Simulation summary

ScFeCl6, 2D sheet, biaxial in-plane strain ε = -1% by DFT (PBEsol) -> largest spin moment on one atom 3.839 μB, energy relative to the unstrained cell 1.265 meV/atom, mean in-plane stress, positive in tension -0.349 N/m